Simulation summary

- SrPt<sub>3</sub>Ge (space group #63): r2SCAN closest Pt–Ge contact distance 2.37 Å, closest Sr–Pt contact distance 3.05 Å